DFT results

r2SCAN on r2SCAN+rVV10 geometries gives an O atom (in C9H24N3O3Zr; bonded to 2 O) of the adsorbed product of the step O-Zr(NEtMe)3* + O3 → O-Zr(NEtMe)2(NMeCHMe-OOOH)* (earlier: Zr(NEtMe)4 binds at O-H and loses NEtMe as HNEtMe) on OH-terminated α-cristobalite SiO2(101) bearing 4.9 single Si–OH groups per square nanometer (adsorption density 0.61 nm⁻²) (remark: the product may have lower forms; less sure, as electrons probably drifted into a level that the hole pulls down) a Bader charge of O (with the core hole, counting its charge) of 0.00 e and an adsorbate's gain of Bader electrons with the core hole (which overstates the charge transfer) of 0.09. r2SCAN ΔSCF on r2SCAN+rVV10 geometries gives a Ti atom (bonded to 4 O, and to 2 O of the surface) of intact adsorbed Ti(OMe)4 on amorphous HfO2 with 6.7 OH groups/nm² (adsorption density 0.84 nm⁻²) (remark: its lab check passed, but had no case like this; one small patch, and a learned potential made the glass; its calibration, in a metal, may not carry over; a bond of the surface opens; less sure, as electrons probably drifted into a level that the hole pulls down; less sure for a transition metal in a compound) a core-level Ti 2p3/2 binding energy (from the vacuum level of the adsorbate-free surface, calibrated to one measured line) of 462.32 eV.